| Formula | Symmetry | Method | Result |
|---|---|---|---|
| tetragonal TaTiSrKN4 | P4/nmm, #129 | r²SCAN | bulk modulus 98 GPa |
| tetragonal Co2Ni5Al intermetallic | I4/mmm, #139 | r²SCAN | net magnetic moment 0.76 μB/atom |